Simulation summary

rhombohedral GeSiC2 (11-20) in R3m, film thickness 6.3 Å by PBEsol -> work function 4.8 eV
W2MoGe2Si4 in Imm2, (010) surface, 4.9 Å film by PBE -> work function 4.7 eV
ditantalum carbide, film with its surfaces parallel to the (11-20) planes, thickness: approx. 8 Å by LDA -> work function 4.2 eV
MnP-type nickel monosilicide (001) in Pnma, film thickness 5.6 Å by PBE -> work function 4.4 eV; vs expt.: NiSi (Pnma): work function 4.82 eV
NbTaS2Se2, two-dimensional structure by PBEsol -> work function 5.8 eV
orthorhombic TiTaN (100) in Cmmm, film thickness 10.5 Å by PBE -> work function 3.5 eV
AgCuNiSn, film with its surfaces parallel to the (110) planes, thickness: approx. 9 Å by PBEsol -> work function 4.5 eV
fcc copper (111), film thickness 12.4 Å by LDA -> work function 5.2 eV; vs expt.: work function 4.89 eV (fcc, single crystal, (111) face)
TiSSe, two-dimensional structure by PBEsol -> work function 5.4 eV
orthorhombic PdAuSn8 (010) in C222, film thickness 17.3 Å by revPBE -> work function 3.9 eV
MnZn in Pm-3m, (110) surface, 4.2 Å film by PBEsol -> work function 4.5 eV
TaN, (11-20) film, about 10 Å thick, with W for the outermost Ta by HSE06 (remark: doubtful: this k-mesh is coarse for a metal) -> work function 4.9 eV
Co2NiSi6 in Immm, (100) surface, 3.8 Å film by PBEsol -> work function 4.8 eV
B1 indium mononitride (001), film thickness 7.0 Å by PBE -> work function 4.3 eV
ScCd3, film with its surfaces parallel to the (0001) planes, ~7 Å thick, outermost Cd replaced by Hg by PBEsol -> work function 4.1 eV
TaCo2Cu in P3m1, (11-20) surface, 8.0 Å film by PBE -> work function 3.9 eV